the step CH₄* → CH₃* + H* on CH₃-precovered RhAl(110) (Al/Rh termination, 7.9 CH₃ nm⁻²) (1.01 nm² cell) was studied in harmonic transition-state theory on optB88-vdW//rev-vdW-DF2 (remark: the same calculation in rev-vdW-DF2 missed its lab check on clean surfaces' barriers), where its log10 k_fwd (s⁻¹) at 200 °C equals -10.7, its log10 k_fwd (s⁻¹) at 300 °C equals -7.2, its log10 k_fwd (s⁻¹) at 400 °C equals -4.7, its log10 of the reverse rate constant in s⁻¹ at 300 °C, per site at unit coverages equals 10.5 and its common logarithm of the reaction probability per surface collision from the gas phase at 300 °C, layer blocking not included equals -18.4.

A Ca atom occupying a Sc lattice site (Ca_Sc) in scandium trialuminide [Pm3̄m, cubic] was studied in PBEsol on r2SCAN geometries (remark: not checked against measurements), where its Ca impurity formation energy, referenced to bulk Ca and bulk Sc equals 1.27 eV.